compound & system & functional & remark & transition-state energy relative to the separately adsorbed reactants [eV] \\
\hline
the reaction acac* + HI* → Hacac* + I* on Ru(0001) & Hacac: acetylacetone (enol), acac: acetylacetonate & rev-vdW-DF2 & this method missed its lab check; a lower minimum lies just before the saddle; the top lies below the separated reactants or products & -0.10 \\
CHCHC(O)CCHC + O → CCHC(O)CCHC + OH reaction with all species adsorbed on Mo(110) & - & optB88-vdW//rev-vdW-DF2 & the same calculation in rev-vdW-DF2 missed its lab check & 1.64 \\